Calculated properties

crystal; symmetry; case; functional; result
BaIrBe; P4/nmm, no. 129; -; r²SCAN+rVV10; formation energy -0.17 eV per atom
HfPd2; I4/mmm; (112) surface; DFT (r2SCAN); surface energy 1.81 J/m²
SrPdF4; I4/mcm, no. 140; -; DFT (r2SCAN); magnetic moment 0.00 μB per atom
K7LiSc8Cl16F16; C2, no. 5; -; DFT (r2SCAN); "shear modulus 18 GPa; Young's modulus 43 GPa"
4H-SiC, doped with 10^18.4 cm⁻³ Al, grown at 1650 °C with anion share 1; -; -; r²SCAN; "log10 of the holes per cm³ 17.75; supersaturation -1.22 eV"
BaPt2; P6/mmm, no. 191; -; r²SCAN+rVV10; magnetic moment 0.00 μB per atom
YZrTe; I4/mmm; -; r²SCAN+rVV10; formation energy -0.99 eV per atom
GaN: GaN with 1 C added and 2 N removed, in charge state −1, structure abd01a; -; -; DFT (r2SCAN); energy from the start -4.94 eV